Crystal, Space group, System, Functional, Remark, Result
Pd5Cu4(110), I4/mmm, 11.4 Å film, HSE06, -, WF 4.92 eV
BaMgAsF, -, "(100) film, about 11 Å thick (on the ordered crystal's own axes), with Sb for the outermost As", HISS, -, calculated smallest valence-to-conduction band gap at the same k-point 1.400 eV
Hf2MoPd, P4/mmm, "Mo-site Pb, 1 in 8", PBEsol, -, substitutional energy 1.00 eV
SC16 GaAs, Pa-3, "Cl substituting for As, 1 in 16", HSE06, doubtful: it includes the strain energy of another functional's geometry, substitutional energy 0.64 eV
ZnIn2GeN4(100), I-42m, 9.5 Å film, HISS, -, calculated smallest valence-to-conduction band gap at the same k-point 0.670 eV
CsRbMgSn, Amm2, "Sb substituting for Sn (site 1 of 2), 1 in 8", r²SCAN+D3(BJ)-ATM, doubtful, M_tot per cell 0.250 μ_B; maximum local spin moment 0.025 μ_B
Ti3AuAl2(010), Cmmm, 17.6 Å film, HSE06, doubtful: it includes the strain energy of another functional's geometry, E_surf 1.97 J/m²
BaSrS12, C2, -, r2SCAN, -, volume per atom 27.5 A^3/atom
CsNa2Bi, Pmmn, "neutral Cs monovacancy, 32-atom cell, from the pure elements", r²SCAN+SOC, doubtful: it includes the strain energy of another functional's geometry, E_form 1.53 eV
W3Mo3Pt2, P4mm, "W-site Ti (next to 2 Mo, 4 Pt and 6 W), 1 in 12", r2SCAN, -, unit cell dimension a 3.961 Å; length of lattice vector c 7.902 Å; mean distance between the dopant and its 12 nearest neighbours 2.821 Å; ΔV_atom/V_atom 0.064 %
W3Se3S2Te, Cm, -, rev-vdW-DF2, -, volume per atom 20.5 A^3/atom
YSc2Cu, Cmcm, "neutral Cu on the Sc site, 32-atom cell", PBEsol, -, density of electronic states g(E) within roughly 0.4 eV on either side of the Fermi level 1.171 states/eV per atom
HfCoSi, Pnma, -, HISS, -, density of electronic states g(E) within roughly 0.4 eV on either side of the Fermi level 0.478 states/eV per atom
Zr2Nb2CN3(11-20), R3m, 7.9 Å film, TM, doubtful: it includes the strain energy of another functional's geometry, E_surf 2.98 J/m²
Co2PdNi4, R3m, -, SevenNet-l3i5 (machine-learned potential), -, lowest optical phonon frequency at Γ (imaginary shown as negative) 57.51 1/cm
K2CaCdSb2, P-4m2, "Sb-site Sn, 1 in 8", r2SCAN, -, unit cell dimension a 4.977 Å; length of lattice vector c 8.458 Å; mean distance between the dopant and its 4 nearest neighbours 3.089 Å; ΔV_atom/V_atom 0.430 %
SrSnS2, P21/m, "(100) surface, 12.6 Å film", r2SCAN, -, E_vac − E_CBM 3.40 eV
LiH2OCl, Pmma, "P substituting for O, 1 in 8", r2SCAN, -, unit cell dimension a 5.851 Å; unit cell dimension b 3.805 Å; length of lattice vector c 5.342 Å; mean distance between the dopant and its 2 nearest neighbours 1.406 Å; ΔV_atom/V_atom 6.501 %
Pd4As, P-421c, "(001) surface, 5.7 Å film", HSE06, -, calculated energy gap 0.00 eV
Mg2LaPd(010), Cmcm, 10.4 Å film, optB88-vdW, doubtful: it includes the strain energy of another functional's geometry, E_surf 0.99 J/m²
Ba4Ag3Cu, Pmm2, "neutral C interstitial defect, 32-atom cell, from the pure elements", PET-OMAD-S (machine-learned potential), -, E_form 1.93 eV
NbFeCo4, F-43m, "neutral Co-on-Fe antisite, 24-atom cell", PBEsol, -, density of electronic states g(E) within roughly 0.4 eV on either side of the Fermi level 1.300 states/eV per atom; spin polarization P close to the Fermi level -54.92 %; M_tot per cell 24.19 μ_B; maximum local spin moment 2.627 μ_B
BaCaMo2O8, I-4, -, B3LYP, -, calculated energy gap 5.62 eV
MgZnO2, C222, "neutral Zn vacancy (site 1 of 2), 24-atom cell", r2SCAN, -, M_tot per cell 2 μ_B; maximum local spin moment 0.449 μ_B
TiTaAlN, P-6m2, "(11-20) surface, 6.0 Å film", HSE06, doubtful: it includes the strain energy of another functional's geometry, E_surf 2.38 J/m²
HfRhNiZn(100), I-4m2, 10.1 Å film, r²SCAN+rVV10, -, WF 4.39 eV
Cd3Hg2S2Te3(11-20), R3m, 8.8 Å film, HISS, -, E_vac − E_CBM 3.97 eV
TiNb2Ge2, P4/mbm, "neutral Nb monovacancy, 30-atom cell, from the pure elements", WC, doubtful: it includes the strain energy of another functional's geometry, E_form 2.50 eV
Cu2Sb3(11-20), R-3c, 14.0 Å film, r2SCAN, -, calculated energy gap 0.00 eV
FeCoNi, Imm2, "Ni-site Pt, 1 in 9", PBEsol, -, substitutional energy -0.18 eV
FeSeS(001), P2_13, 5.5 Å film, LDA, doubtful: it includes the strain energy of another functional's geometry, E_surf 1.36 J/m²
AsSeCl, -, "neutral Cl monovacancy in a sheet, 36-atom cell", PBEsol, -, M_tot per cell 1 μ_B; maximum local spin moment 0.083 μ_B